Computed values

rock salt tantalum(IV) carbide in Fm-3m, helium interstitial, in the lowest-energy configuration along its migration path by DFT-r2SCAN (remark: not checked against measurements) → elastic dipole P, with Pij = P δij (positive for expansion of the host) 12.0 eV
gallium monophosphide, platinum incorporated on the gallium sublattice, lowest-energy configuration for each charge state by DD-r2SCAN (remark: the spin is unsure; not checked against measurements) → one third of the trace of the isotropic elastic dipole tensor, Tr(P)/3, in the 0 charge state (positive if the defect expands the lattice) -0.7 eV